Cu2Ni2VW3O16 in P1, no. 1 / r2SCAN (remark: the magnetic order is undecided) / largest atomic moment 1.64 μB / magnetisation 0.04 T / size of the spin polarisation at Fermi level 12 % / lead of parallel spins over the best other order -21.3 meV per magnetic atom